Computed values

With HSE06 hybrid DFT, we obtain for the Ti_Zr defect in monoclinic zirconia in #14 (charge -1, spin 1/2, about C1 symmetry, nucleus: Zr with 7 O at 2.06 to 2.29 Å, 3.43 Å from the atom with the most spin) a Voronoi spin population of the atom of 0.003 electrons, a Ns↑ − Ns↓ in the atom's PAW sphere of 0.001 electrons and an atomic d spin population ρd (PAW sphere) of 0.002 electrons.